Simulation summary

When the band of the Hf-O stretch of OH bonded to Hf (mixed with the motion of the slab's own bonds; the higher in wavenumber of 2 such; one mode per cell) at the reacting site before the step O-H* + O-Hf(OH)3* → (O)2Hf(OH)2* + H2O (earlier: HfCl4 binds at O-H and loses Cl as HCl, then H2O replaces the grafted group's Cl with OH, releasing HCl (three times)) on amorphous SiO2 with 4.1 OH/nm² (simulation cell of 1.5 nm²) is calculated with r2SCAN+rVV10 (remark: one small patch, and a learned potential made the glass; less sure, as it couples to atoms that were held), the proportion of the band due to the named motion is 62 %.